At the HSE12s level, a Vac_{Al}⁰ center in MgSc₂Ru₄Al in P4/mmm (cell size N_atoms = 32) shows a density of states within about 0.4 eV of the Fermi level of 0.412 states/eV per atom.

According to TM, RuRh₈ in I4/mmm (remark: doubtful: it includes the strain energy of another functional's geometry) has a formation energy of 0.00 eV/atom.

According to r²SCAN, the (11-20) surface of Sc2TeS in R3m (7.5 Å film) has a density of states within about 0.2 eV of the Fermi level of 0.769 states/eV per atom.

At the r2SCAN+SOC level, Sr₃MgIn₂(110) surface in P4/mmm (thickness t = 5.7 Å) shows a work function of 2.61 eV.